First-principles data

[r²SCAN] scandium indium gallium nitride Sc3InGaN5 [Imm2], -1.5% biaxial strain parallel to (001): hole mass (harmonic mean over directions) = 0.478 m_e, energy relative to the unstrained cell = 7.783 meV/atom, mean in-plane stress, positive in tension = -7.192 GPa
[r²SCAN] W-Au compound WAu4 [I4/mmm] (remark: doubtful): density of states within about 0.2 eV of the Fermi level = 0.457 states/eV per atom
[GGA-PBEsol] Ca-Pd-Ga compound CaPdGa4 [Cmcm]: volume = 18.2 Å³ per atom
[r²SCAN] Zn-Sn compound Zn8Sn [I4/mmm], in the unit cell of Cu8Sn: density of states within about 0.2 eV of the Fermi level = 0.244 states/eV per atom
[GGA-PBEsol] Co-Pt-Ni compound Co2PtNi [P4/mmm]: density of states within about 0.2 eV of the Fermi level = 1.048 states/eV per atom, mean Fermi velocity = 3.285 10⁵ m/s, spin polarisation near the Fermi level = -62.65 %, largest spin moment on one atom = 1.758 μB
[HSE] manganese cobalt germanide Mn2CoGe [P4/mmm], -3% biaxial strain parallel to (001) (remark: doubtful: it relaxed to a cell whose proportions differ from the given one's by over 8%): calculated band gap = 0.00 eV
[r2SCAN+rVV10] C3H5AuClN [P2_1/m]: calculated smallest direct gap = 4.232 eV
[optB88-vdW] Co-Ir compound Co3Ir [P3m1]: density of states within about 0.4 eV of the Fermi level = 1.218 states/eV per atom, spin polarisation near the Fermi level = -13.88 %, largest spin moment on one atom = 1.593 μB